Calculated properties

compound & symmetry & system & theory & ionization energy [eV] \\
\hline
In6P3SbAs2 & P31m & (10-10) surface, 19.2 Å film & r²SCAN+rVV10 & 5.02 \\